Computed values

1. the gas-phase dissociative electron attachment e⁻ + Os(OH)2 → Os(OH)⁻ + OH: CCSD(T)//ωB97X-D3(BJ) (remark: not checked against measurements; a ground state's spin is unsure) thermodynamic energy threshold E$_{thr}$ at 0 K 3.06 eV
2. loss of F⁻ from HfF$_3$(NH$_3$) on gas-phase electron attachment to leave neutral HfF$_2$(NH$_3$): PBE0-D3(BJ)//ωB97X-D3(BJ) (remark: not checked against measurements; the spin-orbit correction may lower a closed shell slightly too much) thermodynamic energy threshold E$_{thr}$ at 0 K 3.48 eV
3. gas-phase dissociative ionization e⁻ + Ga(SiMe3)Cl2 → Ga(SiMe3)Cl⁺ (rearranged) + Cl + 2 e⁻: B2GP-PLYP-D3(BJ)//ωB97X-D3(BJ) (remark: not checked against measurements) thermodynamic energy threshold E$_{thr}$ at 0 K 9.69 eV
4. gas-phase dissociative electron attachment e⁻ + BH2(NMe2) → BH2 + NMe2⁻: ωB97M-V//ωB97X-D3(BJ) (remark: not checked against measurements) thermodynamic energy threshold E$_{thr}$ at 0 K 5.23 eV
5. the gas-phase ion-pair formation e⁻ + SbFBr2 → SbFBr⁺ + Br⁻ + e⁻: PBE0-D3(BJ)//ωB97X-D3(BJ) (remark: not checked against measurements) thermodynamic energy threshold E$_{thr}$ at 0 K 8.00 eV
6. gas-phase dissociative electron attachment e⁻ + Rh(CNMe) → Rh⁻ + CNMe, CNMe: methyl isocyanide: B2GP-PLYP-D3(BJ)//ωB97X-D3(BJ) (remark: not checked against measurements; an atom's spin-orbit lowering may be too small) thermodynamic energy threshold E$_{thr}$ at 0 K 1.34 eV
7. gas-phase dissociative electron attachment e⁻ + MeNH2 → CH3 + NH2⁻, parent molecule: methylamine: CCSD(T)//ωB97X-D3(BJ) (remark: not checked against measurements) thermodynamic energy threshold E$_{thr}$ at 0 K 2.80 eV
8. electron-attachment-induced fragmentation of vapor-phase Mg(CF$_3$)Cl into Mg(CF$_3$)⁻ and neutral Cl: CCSD(T)//ωB97X-D3(BJ) (remark: not checked against measurements) thermodynamic energy threshold E$_{thr}$ at 0 K 3.10 eV
9. the gas-phase dissociative ionization e⁻ + AlMe(NH2) → AlMe⁺ + NH2 + 2 e⁻: PBE0-D3(BJ)//ωB97X-D3(BJ) (remark: not checked against measurements) thermodynamic energy threshold E$_{thr}$ at 0 K 10.67 eV
10. gas-phase dissociative electron attachment e⁻ + Ru(acac) → Ru⁻ + acac, acac: acetylacetonato: PBE0-D3(BJ)//ωB97X-D3(BJ) (remark: not checked against measurements; a ground state's spin is unsure; an atom's spin-orbit lowering may be too small) thermodynamic energy threshold E$_{thr}$ at 0 K 2.43 eV
11. loss of O⁻ from HCOF on gas-phase electron attachment to leave neutral CHF: B2GP-PLYP-D3(BJ)//ωB97X-D3(BJ) (remark: not checked against measurements) thermodynamic energy threshold E$_{thr}$ at 0 K 6.63 eV
12. electron ionization of gaseous TaF$_4$(NH$_2$) with neutral loss of TaF$_4$ to leave NH$_2$⁺ and 2 free electrons: r²SCAN-D4//ωB97X-D3(BJ) (remark: not checked against measurements) thermodynamic energy threshold E$_{thr}$ at 0 K 15.21 eV
13. the gas-phase ion-pair formation e⁻ + HCS → CH⁺ + S⁻ + e⁻: B2GP-PLYP-D3(BJ)//ωB97X-D3(BJ) (remark: not checked against measurements) thermodynamic energy threshold E$_{thr}$ at 0 K 14.76 eV
14. gas-phase reaction e + InBr → Br⁺ + In + 2e: ωB97M-V//ωB97X-D3(BJ) (remark: not checked against measurements) thermodynamic energy threshold E$_{thr}$ at 0 K 15.49 eV
15. loss of Cl⁻ from GeCl$_3$(NC$_4$H$_8$) on gas-phase electron attachment to leave neutral GeCl$_2$(NC$_4$H$_8$), ligand: pyrrolidino: PBE0-D3(BJ)//ωB97X-D3(BJ) (remark: not checked against measurements) thermodynamic energy threshold E$_{thr}$ at 0 K 0.20 eV
16. gas-phase dipolar dissociation e⁻ + Al(GeH3)Cl2 → AlCl2⁻ + GeH3⁺ + e⁻: r²SCAN-D4//ωB97X-D3(BJ) (remark: not checked against measurements) thermodynamic energy threshold E$_{thr}$ at 0 K 8.84 eV
17. gas-phase dissociative ionization e⁻ + Ir(MeCp) → Ir + MeCp⁺ + 2 e⁻: ωB97M-V//ωB97X-D3(BJ) (remark: not checked against measurements; includes a large, rough spin-orbit shift; a ground state's spin is unsure) thermodynamic energy threshold E$_{thr}$ at 0 K 10.83 eV
18. the gas-phase ion-pair formation e⁻ + nPr → C3H6⁺ + H⁻ + e⁻, parent molecule: propyl radical: ωB97M-V//ωB97X-D3(BJ) (remark: not checked against measurements) thermodynamic energy threshold E$_{thr}$ at 0 K 10.07 eV
19. fragmentation of an isolated Sc(SiH$_3$)Cl$_2$ molecule into ScCl$_2$⁻ and SiH$_3$ upon electron attachment: ωB97M-V//ωB97X-D3(BJ) (remark: not checked against measurements) thermodynamic energy threshold E$_{thr}$ at 0 K 0.79 eV
20. the gas-phase ion-pair formation e⁻ + AlF(NH2)2 → AlF(NH2)⁺ + NH2⁻ + e⁻: B2GP-PLYP-D3(BJ)//ωB97X-D3(BJ) (remark: not checked against measurements) thermodynamic energy threshold E$_{thr}$ at 0 K 11.49 eV
21. the gas-phase dissociative electron attachment e⁻ + Ti(MeCp)Cl3 → Ti(MeCp)Cl2 + Cl⁻: ωB97M-V//ωB97X-D3(BJ) (remark: not checked against measurements) thermodynamic energy threshold E$_{thr}$ at 0 K -0.15 eV
22. gas-phase dissociative electron attachment e⁻ + CF2CFCF2 → CF2=C=CF2⁻ + F, parent molecule: pentafluoroallyl radical: r²SCAN-D4//ωB97X-D3(BJ) (remark: not checked against measurements) thermodynamic energy threshold E$_{thr}$ at 0 K 2.21 eV
23. gas-phase ion-pair formation e⁻ + GaMe2(iBu) → GaMe2⁻ + iBu⁺ (rearranged) + e⁻: ωB97M-V//ωB97X-D3(BJ) (remark: not checked against measurements) thermodynamic energy threshold E$_{thr}$ at 0 K 8.48 eV
24. reaction InF$_3$(py)(g) + e⁻ → InF$_3$⁻(g) + C5H5N(g), py: pyridine: B2GP-PLYP-D3(BJ)//ωB97X-D3(BJ) (remark: not checked against measurements) thermodynamic energy threshold E$_{thr}$ at 0 K -0.82 eV